DFT results

rev-vdW-DF2 predicts that Cu(hfac)2 adsorbed on Al/Cu-terminated θ-CuAl2(101) (hfac: hexafluoroacetylacetonate) (remark: a bond is so stretched that an adsorbate may be little more than its pieces; some starts fell apart, so it may be short-lived) has a shortest Cu–Al bond length between adsorbate and surface of 2.41 Å, a shortest bond from adsorbate Cu to surface Cu of 2.48 Å, a shortest O–Al bond length between adsorbate and surface of 1.80 Å, a shortest O–Cu bond length between adsorbate and surface of 2.23 Å, a length of the longest O-C bond within the adsorbed species of 1.33 Å and a longest C-C bond length in the adsorbate of 1.55 Å.